DFT results

Calculations on AlWO4 in C2/m (partner: Ni(111), face: (0 1 0)) with a learned potential, on a structure that it relaxed and DFT didn't yield a MLIP work of adhesion W_ad with Ni(111) (MLIP-relaxed structure, no DFT relaxation) of 1.14 J/m2.